Computed values

We ran r2SCAN meta-GGA on As substituting for Ge (5-fold site) in CaPdPtGe2 (No. 67) (1/12 substitution) and found that its ΔE_sub is -0.28 eV.
We ran r2SCAN meta-GGA on neutral antisite Pd on the In sublattice in Pd2Au3In3 (No. 157) (supercell size: 24 atoms) and found that its electronic density of states near the Fermi level (within about 0.4 eV) is 0.305 states/eV per atom.
When Ta2MoMn (No. 123) is calculated with HSE06 hybrid DFT, the calculated band gap Eg is 0.00 eV.
We ran HSE06 hybrid DFT on the (11-20) facet of In2Al3P4Sb (No. 160) (6.1 Å thick film) and found that its mean nearest-neighbor separation is 2.425 Å, its slab thickness between the outermost nuclei is 4.931 Å and its shortest interatomic distance is 2.313 Å.